Eu2Ir5P2 (space group R-3m)
functional: r²SCAN
formation energy per atom: -0.73 eV/atom

GdScWO6 (space group P321)
functional: r2SCAN+U
formation energy per atom: -3.16 eV/atom

HgPtO2 (space group C2/m)
functional: r2SCAN+rVV10
formation energy per atom: -0.41 eV/atom

Ca2FeNbO6 (space group R3)
functional: r2SCAN+U
formation energy per atom: -2.89 eV/atom